First-principles data

NbN in Fm-3m (in shear on (111) along [1-10], other stresses relaxed) was studied in PBEsol (remark: in r2SCAN the structure is unstable, or nearly so, even before it's strained), where its shear component of the Cauchy stress at an imposed shear strain of 1.4% equals 2.02 GPa, its shear component of the Cauchy stress at an imposed shear strain of 3.5% equals 5.41 GPa, its shear component of the Cauchy stress at an imposed shear strain of 7% equals 10.8 GPa, its shear component of the Cauchy stress at an imposed shear strain of 8.8% equals 13.0 GPa, its shear component of the Cauchy stress at an imposed shear strain of 10.5% equals 14.3 GPa and its shear component of the Cauchy stress at an imposed shear strain of 11.4% equals 14.2 GPa.
Within PW6B95-D3(BJ)//ωB97X-D3(BJ), the gas-phase abstraction Rh(EtCp)(cod) + CH3 → Rh(cyclo[C(CHCH3)CHCHCHCH])(cod) + CH4 (cod: 1,5-cyclooctadiene) (remark: the same calculation in ωB97M-V missed its lab check on transition metals' reaction enthalpies) is found to have a H(products) − H(reactants) at 298 K of -78.4 kJ mol⁻¹.
Within r²SCAN, Si self-diffusion along the Σ7 (321)[-111] symmetric tilt grain boundary in diamond-cubic Si (charge 0) (remark: not checked against measurements) is found to have a vacancy formation energy of Si of 0.96 eV and a formation energy of the Si self-interstitial atom (SIA) of 1.71 eV.
Interstitial La in α-quartz GeO2 in P3121 (in the lowest form on its migration path) was studied in HSE06 (remark: a rival form or path lies close; depends on the cell's size; not checked against measurements), where its lowest eigenvalue of the elastic dipole tensor in charge state +3, with the Fermi level at the VBM (positive for lattice expansion) equals -1.2 eV, its middle eigenvalue of the elastic dipole tensor, charge state +3, E_F at the valence band maximum (positive for lattice expansion) equals 3.7 eV and its highest elastic dipole principal value for the defect with charge +3, Fermi level at the top of the valence band (expansion positive) equals 9.6 eV.
The recoil ejection of HfCl2 from the surface of monoclinic HfO2 (-111) slab, initially bare and then modified by exchanging O for 2 Cl (0.8 per nm²) (kick along the outward normal to the group HfCl2 as a whole with ligands that it shared with its neighbours, which has 5 Hf-O and 3 Cl-Hf bonds to the surface and whose Hf lies 1.77 Å below the highest atom, 1.31 nm² cell at 0 K) was studied in r²SCAN (remark: on a coarse k-mesh that may miss the band edges), where its calculated slab band gap before the recoil equals 4.55 eV.
Within PBEsol (partly with r2SCAN force constants) + T-matrix, a vanadium dopant on a C site in 3C-silicon carbide (charge +1, 2 unpaired electrons, V relaxed off the site, like an interstitial beside a vacancy) (remark: not checked against measurements; the defect's scattering is probably a little low; a charged defect's resonance can depend on the cell's size; leaves out scattering by the defect's spin or reorientation; sensitive to a small gap between the defect's levels) is found to have a frequency of the lowest phonon-scattering resonance, sharp or broad, determined from scattering phase shifts of 3.1 THz.
Within harmonic transition-state theory on RPBE//rev-vdW-DF2, the reaction Ni(CH2CHCH2)(Cp)* → Ni(CH2CHCH2)* + (Cp)* on Ni/Si-terminated NiSi(111) precovered with 2.6 N(CH3)2 per nm² (1.16 nm² cell) (remark: the barrier may be too high, as the path starts above the reactants' lowest state; the layer rearranges into a higher form than its reference, and a lower one may exist; any barrier to entering the layer is left out; may be too fast, as any rise to the separated fragments isn't counted) is found to have a base-10 logarithm of the reaction probability per incident gas molecule at 300 °C, if not blocked by the layer of -21.3.
Within r²SCAN, the recoil ejection of Cl from the surface of initially bare cubic TaN(100), then modified (N replaced by 3 Cl: 5.2 per nm²) (kick along the outward normal to the Cl atom, which has 4 Cl-Ta bonds to the surface and is outermost, 0.77 nm² cell at 0 K) is found to have an average Cl-Ta bond length to the surface before the kick of 2.98 Å, a net atomic charge from Bader analysis of the Cl atom about to be kicked of -0.70 e and an average QTAIM charge of the Ta atoms directly bonded to it before the impulse of 1.38 e.